First-principles data

amorphous indium zinc oxide with an atomic In:Zn ratio of 5:1, O vacancy holding two H (charge +2) by r²SCAN (remark: not checked against measurements; a learned potential made the glass; with the core hole its sign may differ; some sites include a lasting rearrangement of the glass) -> spread (1σ) of the initial-state O 1s BE shift among 7 sites, each the average over O within 4 Å of the defect not in hydroxyls, relative to the same atoms in the defect-free structure 0.05 eV